Computed values

crystal; symmetry; case; functional; remark; result
cubic SiC (carborundum); F-43m; V_C defect at the 30° Shockley partial with C core, Burgers vector 1/6⟨112⟩, line along ⟨110⟩, glide plane (111), core structure: glide set, with its core atoms paired along the line, one defect per 12.3 Å of line; HSE06 on r²SCAN geometries; the same calculation in r2SCAN missed its lab check in Si; "binding energy to the dislocation (positive = attractive) at a Fermi level 0.53 eV above the VBM 1.79 eV; binding energy to the dislocation (positive = attractive) at a Fermi level 2.23 eV above the VBM 3.56 eV"
wurtzite AlN; P63mc; Ge on Al's site next to Li on Al's site, in its lowest form at each charge; DD-r²SCAN; not checked against measurements; "lowest eigenvalue of the elastic dipole tensor in charge state 0 (positive for lattice expansion) 2.5 eV; intermediate eigenvalue of the elastic dipole tensor in charge state 0 (positive for lattice expansion) 6.1 eV; elastic dipole tensor, max. principal value (q = 0, > 0 for expansion) 6.3 eV"
Ni(CO)4* → Ni(CO)3* + CO* on the (110) face of NiAl, Al/Ni-terminated, with 5.3 CH3 nm⁻² preadsorbed; -; 0.94 nm² cell; optB88-vdW//rev-vdW-DF2; the same calculation in rev-vdW-DF2 missed its lab check on clean surfaces' barriers; activation energy from the adsorbed reactant 0.13 eV
clausthalite (lead monoselenide); -; Au replacing Pb (Au_Pb), with the pure elements as reservoirs; HSE06; not checked against measurements; "defect formation enthalpy with the Fermi energy at midgap 1.49 eV; most stable charge state with the Fermi level at midgap -1 e; formation energy in the -1 charge state with the Fermi level at the valence band maximum 1.85 eV"
diamond-cubic germanium; -; pair made of the H interstitial and a Ge vacancy (H_i–V_Ge), at the measured lattice, charge 0, spin 1/2, about Cs symmetry, nucleus: Ge with 3 Ge at 2.46 to 2.48 Å and 1 H at 2.75 Å, with the most spin; HSE06; "probably depends on the cell's size; sensitive to the k-mesh; rough, as it's sensitive to the k-mesh; the isotropic part lacks core polarization"; "a_iso(⁷³Ge) -169 MHz; ⁷³Ge dipolar hyperfine constant T (A∥ = a_iso + 2T) -15.8 MHz"
hydroxylated monoclinic HfO2(-111), with 2.3 terminal OH, 2.3 bridging OH and 2.3 H2O per nm²; -; C atom (bonded to 2 O and C) of intact adsorbed acetic acid, coverage 0.76 per nm²; r²SCAN on r²SCAN+rVV10 geometries; "at best metastable, as a reacted form is lower; less sure, as electrons probably drifted into a level that the hole pulls down"; "Bader charge of C with the core hole (hole charge included) 0.43 e; increase in the adsorbate's Bader electron population with the core hole (an overestimate of the charge transfer) 0.30"
amorphous ternary oxide containing indium and gallium in a mole ratio of 1 to 5; -; "O atom (neighbours Ga at 1.85 Å (which has 4 O), Ga at 1.93 Å (5 O), Ga at 1.99 Å (4 O); 2.76 Å from the defect) at an O vacancy holding one H (charge 0; as H on metal; the missing O was bonded to 3 Ga; nearest metals Ga at 1.8 Å, Ga at 2.1 Å, Ga at 2.1 Å, In at 3.2 Å and Ga at 3.4 Å)"; LAK on r²SCAN geometries; "not checked against measurements; a learned potential made the glass; it may ionize in a larger cell; this form is never the stable one in HSE06"; "¹⁷O a_iso -77.3 MHz; oxygen-17 principal hyperfine parameter A of smallest magnitude -71.3 MHz; principal ¹⁷O hyperfine coupling constant of intermediate magnitude -71.8 MHz; ¹⁷O hyperfine tensor eigenvalue of greatest magnitude -88.7 MHz"
α-cristobalite SiO2(101) with 4.9 single silanols per nm²; -; band of the antisymmetric C-H stretch of CH3 bonded to C (12 modes per cell) at the reacting site after the step O-H* + Hf(OiPr)4 → O-Hf(OiPr)3* + iPrOH, 1.6 nm² cell; PBEsol; "another conformer than in r2SCAN+rVV10; the product may have lower forms"; mean bond distance of the stretching bonds 1.103 Å
O on C's site with added H near the interface of nitrided SiO2 on the polar faces of 4H-SiC; -; 6.8 Å into the 4H-SiC from interface 1, the Si face, (0001), of 4H-SiC against nitrided SiO2; r2SCAN; "one site in one model; the passivant doesn't stay bonded at the defect; not checked against measurements"; "binding energy (bound if positive) versus interstitial H at a depth of 4.9 Å in 4H-SiC, Fermi energy at the VBM of 4H-SiC -0.62 eV; hydrogen binding energy (> 0 if bound) relative to the interstitial 4.9 Å within 4H-SiC, EF at mid-gap of 4H-SiC 1.99 eV; Eb (positive = bound) vs. H_i at 4.9 Å depth in 4H-SiC, EF = E_CBM of 4H-SiC 0.58 eV"
zinc-blende InP; F-43m; Mg on In's site next to P on In's site, charge 0, C1 symmetry; PBEsol at r²SCAN's lattice; further local modes may be missing; "average distance between the defect P atom and 3 neighboring P atoms (64-site supercell, single k-point) 2.322 Å; Mg–P separation averaged over 3 neighbours of the defect's magnesium atom (64-site supercell, single-k-point sampling) 2.527 Å"
antipolar Pbca Hf0.5Zr0.5O2 (001) slab in vacuum (6 cation layers); -; indexed on a 10.0 × 5.2 × 5.1 Å cell, Hf and Zr in alternate planes, bare, doped with 2 La for Hf and 1 O vacancy per 53 Å² cell, dopants in the second cation layer; PBEsol on r²SCAN+rVV10 geometries; "the same calculation in r2SCAN+rVV10 missed its lab check; the doped film is only metastable with the dopants in the middle"; ΔE_seg referenced to the film's central layers (negative if exothermic) -0.684 eV per La
an extra Mo atom in amorphous SiO2 of ordinary density, built by bond switching; -; mean over cells' lowest sites; PBEsol on r²SCAN geometries; "not checked against measurements; the glass is a bond-switching model"; "(3+/2+) defect level above the top of the valence band 0.00 eV; (2+/+) defect level above the top of the valence band 2.36 eV; (+/0) defect level above the top of the valence band 2.92 eV"
CoSi2(110) slab with one Ge atom substituted at the Co site 1.9 Å below its Co/Si-terminated surface; -; -; rev-vdW-DF2; "this method missed its lab check on pure metals; metastable, as a structure with a displaced host atom lies lower"; "incorporation energy of Ge in place of Co with respect to crystalline Ge and ferromagnetic crystalline Co 2.25 eV; impurity segregation energy, E(this site) − E(same site type 3.8 Å deep) -0.22 eV"
reactant complex of the gas-phase protolysis MoO2(acac)2 + CH3CH(CH3)OH → MoO2(CH3CH(CH3)O)(acac) + Hacac; -; "singlet; Hacac: acetylacetone (enol), acac: acetylacetonate"; PW6B95-D3(BJ)//ωB97X-D3(BJ); not checked against measurements; relative enthalpy ΔH at 298 K (isolated reactants taken as zero) -37.5 kJ mol⁻¹
alpha-aluminum(III) oxide; -; pair made of Ge replacing Al and C replacing O (Ge_Al–C_O), charge +1, spin 1, about C1 symmetry, nucleus: Al with 5 O at 1.79 to 1.99 Å and 1 C at 2.19 Å, 2.19 Å from the atom with the most spin; PBEsol on HSE06 geometries; the isotropic part lacks core polarization; "isotropic component of the aluminum-27 hyperfine interaction 23.8 MHz; ²⁷Al anisotropic hyperfine constant b (A∥ = a + 2b) 5.40 MHz"
the reaction Ru(CH2CHCHCH2)(PhEt)* → Ru(PhEt)* + CH2CHCHCH2* on Ru(0001); -; PhEt: ethylbenzene; RPBE//rev-vdW-DF2; "this method puts whole depositions too far uphill; a bond is so stretched that an adsorbate may be little more than its pieces"; surface reaction energy ΔE, each adsorbate in its own cell -0.97 eV
pristine (010) facet of β-phase Ga2O3; -; "surface Ga atom (bonded to 3 O, and to I of the adsorbate; 0.1 Å below the adsorbate-free surface's top heavy atom; one of 2 alike) beside reacted SiH2I2 (split into SiH2 (on O) and 2 × I (on Ga)), coverage 0.73 per nm²"; r²SCAN+rVV10; "the surface is metastable, as it has a lower form; other products may be lower"; "shortest Ga-O bond distance 1.80 Å; length of the longest gallium–oxygen bond 1.86 Å; substrate–adsorbate bond distance d(Ga–I) 2.75 Å"
vitreous TeO2; -; reaction Te-O + H2O → Te-OH + H-O of one molecule with one Te-O bond, at one 2.11 Å bond picked for a low transition state, with the attacked Te bonded to 4 O, and the leaving O to 2 Te at an angle of 125° to the bond, at the transition state; r²SCAN+rVV10; "a learned potential made the glass; other bonds change too"; "atoms-in-molecules (AIM) charge on the Te undergoing attack 2.32 e; leaving O Bader charge -1.24 e; QTAIM charge of the molecule's O atom -1.26 e; Bader effective charge of the H atom that undergoes transfer 0.65 e"
bare Cu2O(111) surface; -; "C atom (bonded to 3 H and C; one of 2 alike) of intact adsorbed acetylacetone (enol), coverage 0.81 per nm²"; HSE06 ΔSCF on r²SCAN+rVV10 geometries; "its lab check passed, but had no case like this; another termination may be more stable; the surface is metastable, as it has a lower form; includes a rearrangement of the slab"; C 1s core ionization energy (relative to the vacuum level of the surface with no adsorbate, calibrated using one experimental peak) 290.66 eV
(001) SrZrO3/BaZrO3 perovskite SL; -; 1 and 1 cation planes in turn, stress-free, space group P21/m, pseudocubic axes a ≤ b; PBEsol; the same calculation in PBEsol on the r2SCAN+rVV10 structure missed its lab check; "ε∞,aa 4.79; ion-clamped dielectric constant along b 4.83; ε∞ along c 4.81"
hexagonal Os (osmium); P63/mmc; vacancy-mediated K diffusion, on Os's site, paired with a vacancy of Os; r2SCAN; -; "Bader charge on K at the saddle point 0.51 e; local magnetic moment on K in the transition state 0 Bohr magnetons; saddle-point relaxation volume 6.6 Å^3; shortest K–Os separation in the transition-state geometry 2.65 Å"
gaseous FeCpMe(CO)2; -; name: dicarbonyl(cyclopentadienyl)(methyl)iron; B2GP-PLYP-D3(BJ)//ωB97X-D3(BJ); "not checked against measurements; spin-contaminated"; "ionization energy without geometry relaxation 7.95 eV; adiabatic ionization energy 7.91 eV; VDE of the anion 0.54 eV"
aqueous reaction HOOCCOOH + Al(OH)2(NHAl(OH)2(H2O))(H2O) → Al(OH)2(OC(O)(C(O)(OH)))(H2O) + Al(OH)2(NH2)(H2O); -; undissociated molecules at 1 mol/L in pure water, no explicit solvent; LC-ωPBE-D3(BJ)/SMD//B3LYP-D4; checked against only a few measurements; ΔrG(25 °C) -53.4 kJ mol⁻¹
dissociation of adsorbed SiF2CH3 into adsorbed SiFCH3 and adsorbed F on the Si-terminated (021) surface of ZrSi2 (c < a < b setting); -; -; r²SCAN+rVV10//rev-vdW-DF2; the same calculation in rev-vdW-DF2 missed its lab check; activation energy from the adsorbed reactant 1.20 eV
interstitial H near the interface of SiO2 on Si(111); -; 5.3 Å into the amorphous SiO2 from interface 2, bonded to 1 O at charge +1, bonded to 1 Si at charge -1, Fermi level at the VBM of Si, against H2 molecules; HSE06; "one site in one model; its depth differs with its charge; not checked against measurements"; E^f (q = +1) 0.89 eV
pristine Rh(111); -; "band of the scissor of CH2 bonded to C and two Rh (mixed with the antisymmetric deformation of CH3 bonded to C; one mode per cell) at the reacting site before the step Et* + H* → C2H6 (earlier: C2H6 dissociates at a bond to H), 1.0 nm² cell"; PBEsol; not checked against measurements; absolute IR intensity A per cell (E-field perpendicular to the surface) 0.1 km/mol
orthorhombic Si2CN4 (silicon carbodiimide nitride); Aea2; Ru replacing C (Ru_C); r2SCAN; the spin is unsure; "Ru local moment for q = -1 (PAW sphere) 0.62 Bohr magnetons; Ru local moment for q = -3 (PAW sphere) 0.59 Bohr magnetons"
zinc blende indium monoarsenide; F-43m; Zn interstitial (Zn_i), charge +2, no free-carrier scattering, 1e20 defects/cm³; r²SCAN + T-matrix and Boltzmann transport; "this method missed its lab check on dopants that give free carriers; the defect's scattering is probably a little low; the host's gap nearly or wholly closes in this functional"; "mean defect scattering rate of 0.5 THz phonons 0.051 ns⁻¹; mean defect scattering rate of 1 THz phonons 4.5 ns⁻¹; mean defect scattering rate of 1.5 THz phonons 53 ns⁻¹; mean defect scattering rate of 2 THz phonons 36 ns⁻¹"
reaction Cu(dmap)* → Cu(CH3N(CH3)CH2C(CH3)O)* + H* on Al/Cu-terminated η2-CuAl(001) (axes b < c < a); -; dmap: 1-dimethylamino-2-propoxide; harmonic transition-state theory on rev-vdW-DF2; "this method missed its lab check on barriers; the barrier may be too low, as DFT didn't follow the whole path"; "decadic logarithm of the forward rate coefficient in s⁻¹ at 200 °C 0.2; decadic logarithm of the forward rate coefficient in s⁻¹ at 300 °C 2.5; decadic logarithm of the forward rate coefficient in s⁻¹ at 400 °C 4.1; log10(k_rev/s⁻¹) at 300 °C, per site at unit coverages 5.0"
the second transition state in the aqueous oxidation of the Si-Ge bond of Si(GeH3)(OH)F-GeH3 (a cluster model of SiGe) by HO2⁻; -; "3 further explicit waters, etchant at 1 mol/L, multistep oxidation; at this point: Si-Ge breaks"; ωB97M-V/SMD//B3LYP-D4; -; "bond order (Wiberg) of the Si–Ge linkage to the departing fragment 0.17; charge of the central Si in Knizia's intrinsic atomic orbital scheme 1.54 e; IAO charge q(Ge) of the leaving atom -0.38 e"
interstitial Ge near the interface of HfO2/SiO2 on Si0.75Ge0.25(001) strained to Si; -; 7.0 Å into the Si0.75Ge0.25 from interface 4, the lower (001) face of Si0.75Ge0.25 against SiO2, bonded to 2 Ge + 4 Si at charge +2, bonded to 3 Si at charge -2; HSE06; "one site in one model; this method missed its lab check"; "thermodynamic charge transition level ε(+2/0) referenced to the Si0.75Ge0.25 valence band maximum 0.32 eV; (+2/0) charge transition level below the CBM of Si0.75Ge0.25 0.59 eV; thermodynamic charge-state transition energy (+2/0) measured from the valence band top of amorphous HfO2 3.80 eV; (+2/0) charge transition level below the CBM of amorphous HfO2 1.75 eV; thermodynamic charge-state transition energy (+2/0) measured from the valence band top of amorphous SiO2 4.37 eV; (+2/0) charge transition level below the CBM of amorphous SiO2 3.10 eV"
reaction cyclo[CH(SiCl3)CHCHCHCH]* → cyclo[CH(SiCl2)CHCHCHCH]* + Cl* on Mo/Si-terminated tetragonal MoSi2(110); -; -; optB88-vdW//rev-vdW-DF2; not checked against measurements; surface reaction energy ΔE, each adsorbate in its own cell -1.45 eV